Within r2SCAN+rVV10, SiMe3F adsorbed on β-Si3N4(0001) with 6.0 NH2 and 6.0 NH per nm² (coverage 0.67 per nm², intact) is found to have a closest-contact distance between adsorbate H and surface H atoms not bonded to each other of 2.34 Å. Si2H6 on amorphous SiO2 with 4.1 OH/nm² (coverage 0.69 per nm², intact) was studied in r2SCAN+rVV10 (remark: one small patch, and a learned potential made the glass; the surface is metastable, as it has a lower form), where its closest-contact distance between adsorbate H and surface H atoms not bonded to each other equals 1.79 Å, its maximum adsorption-induced Si–H bond length change equals 0.009 Å and its largest change in Si–Si bond distance upon adsorption equals 0.007 Å.